{"compound": "α-cristobalite SiO2(101) surface with 4.9 single silanol groups/nm²", "system": "reaction O-SiH3* + HCOOH → O-SiH2(O2CH)* + H2 (co-reactant's ligand exchange; following O-H* + SiH3(NiPr2) → O-SiH3* + HNiPr2; the grafted Si is bonded to one O of the surface), lateral cell size 1.63 nm²", "method": "r2SCAN+rVV10", "newly formed Si–O bond distance in the final state [Å]": 1.67}
{"compound": "hydroxylated m-HfO2(001) (7.6 bridging OH nm⁻²)", "system": "reaction O-H* + O-SiH3* → (O)2SiH2* + H2 (later ligand exchange; following O-H* + SiH3(NiPr2) → O-SiH3* + HNiPr2; the grafted Si is bonded to one O of the surface), lateral cell size 1.06 nm²", "method": "r2SCAN+rVV10", "remark": "may be largely strain", "newly formed Si–O bond distance in the final state [Å]": 1.73}